MoIr2 [Pnma], Ag replacing Ir (Ag_Ir) (site 2 of 2), 1 out of 16; MACE-MPA-0 (machine-learned potential); substitution energy: 2.03 eV
K2LiGaAs2 [Cmce], Pb replacing Ga (Pb_Ga), 1 out of 4; r2SCAN; substitution energy: 1.44 eV
Zr2BrCl5 [Amm2], Te replacing Br (Te_Br), 1 out of 4; vdW-DF-cx (remark: doubtful: it includes the strain energy of another functional's geometry); substitution energy: 1.28 eV
InAl3B4As8 [Cm], S replacing As (S_As) (site 6 of 8), 1 out of 24; r2SCAN; substitution energy: 0.81 eV
SrCa2ZnN [Pmmm], O replacing N (O_N), 1 out of 6; optPBE-vdW (remark: doubtful: it includes the strain energy of another functional's geometry); substitution energy: -4.00 eV
InGa4As2Sb3 [R3m], P substituting for Sb (site 3 of 3), 1 in 9; PBEsol (remark: doubtful: it relaxed to a cell whose proportions differ from the given one's by over 8%); substitution energy: -0.32 eV
SrRuIrSi2 [I-4m2], Pt substituting for Ru, 1 in 5; PBEsol; substitution energy: -0.67 eV
Sn4Sb3Te [Cmmm], Se replacing Te (Se_Te), 1 out of 4; r2SCAN+SOC (remark: doubtful: it includes the strain energy of another functional's geometry); substitution energy: -0.20 eV
Ga7P4As3 [Cm], Ge replacing As (Ge_As) (site 2 of 3), 1 out of 9; LDA (remark: doubtful: it includes the strain energy of another functional's geometry); substitution energy: 1.18 eV
InGa5AsSb5 [P3m1], P replacing Sb (P_Sb) (site 1 of 5), 1 out of 20; r2SCAN+D3(BJ)-ATM+SOC (remark: doubtful: it includes the strain energy of another functional's geometry); substitution energy: -0.15 eV
Pt2Ni12Ge7 [P-6], In replacing Ge (In_Ge) (site 1 of 3), 1 out of 14; LDA (remark: doubtful: it includes the strain energy of another functional's geometry); substitution energy: 1.34 eV
ZrPtGe [P63mc], Al replacing Ge (Al_Ge), 1 out of 12; HSE06; substitution energy: -0.35 eV
Mg3Cd2Zn3O8 [Pm], Al substituting for Zn (site 3 of 3), 1 in 6; HSE06 (remark: doubtful: it includes the strain energy of another functional's geometry); substitution energy: -3.07 eV
Sr5Ga9 [R-3m], K replacing Sr (K_Sr) (16-fold site), 1 out of 10; vdW-DF-C09 (remark: doubtful: it includes the strain energy of another functional's geometry); substitution energy: 1.22 eV
Cu6InO8 [Fm-3m], Cd substituting for In, 1 in 4; r2SCAN; substitution energy: 2.15 eV
Ru2NiCu [P4/mmm], Mn replacing Cu (Mn_Cu), 1 out of 9; PBEsol (remark: doubtful); substitution energy: -0.67 eV
Al7P2AsSb4 [R3m], Si replacing Sb (Si_Sb) (site 1 of 4), 1 out of 16; r2SCAN; substitution energy: 1.03 eV
vanadium aluminum carbide MAX phase [P63/mmc], Cl replacing C (Cl_C), 1 out of 8; SevenNet-l3i5 (machine-learned potential); substitution energy: 2.38 eV
Nb2WReSe8 [Pmm2], Bi substituting for Re, 1 in 4; HSE06+D3(BJ) (remark: doubtful: the cell isn't fully relaxed); substitution energy: 1.31 eV
chalcopyrite silver aluminum telluride, Gd replacing Ag (Gd_Ag), 1 out of 10; mBEEF (remark: doubtful: it includes the strain energy of another functional's geometry); substitution energy: 0.51 eV
Ba2LaTi3O9 [P2/m], Mo replacing Ti (Mo_Ti) (site 2 of 2), 1 out of 6; HSE06; substitution energy: 3.38 eV
Ti2SiMoC4 [P3m1], Ga replacing Si (Ga_Si) (site 1 of 2), 1 out of 6; vdW-DF2 (remark: doubtful: it includes the strain energy of another functional's geometry); substitution energy: 0.47 eV
Sc5SbTe4 [I4/m], S replacing Te (S_Te), 1 out of 12; r2SCAN+SOC (remark: doubtful: it includes the strain energy of another functional's geometry); substitution energy: -1.73 eV
Y2ZnAl [Amm2], Sn replacing Zn (Sn_Zn), 1 out of 6; r2SCAN+SOC (remark: doubtful: it includes the strain energy of another functional's geometry); substitution energy: -0.99 eV
α-TiCr2, Y replacing Cr (Y_Cr), 1 out of 16; HSE06; substitution energy: 3.33 eV
Ti4AuC2As [P-6m2], Ag replacing Au (Ag_Au), 1 out of 4; MACE-MPA-0 (machine-learned potential); substitution energy: 0.67 eV
Ga5Al3P8 [Cm], Ge replacing P (Ge_P) (site 4 of 8), 1 out of 16; PET-OMat-S (machine-learned potential); substitution energy: 1.68 eV
Ga2AlBN4 [P-42m], In replacing B (In_B), 1 out of 4; HSE06; substitution energy: 1.40 eV
Pb5S2SeTe2 [C2], Br replacing S (Br_S) (site 1 of 2), 1 out of 6; r2SCAN; substitution energy: 0.00 eV
Y2Rh3GaGe4 [P-4m2], In replacing Ga (In_Ga), 1 out of 4; PBEsol; substitution energy: 0.42 eV
magnesium orthotitanate [Pbam], Bi replacing Ti (Bi_Ti), 1 out of 4; r2SCAN; substitution energy: 8.18 eV
Pd5Al2 [C2/c], Pt replacing Pd (Pt_Pd) (12-fold site), 1 out of 20; HSE06; substitution energy: -0.10 eV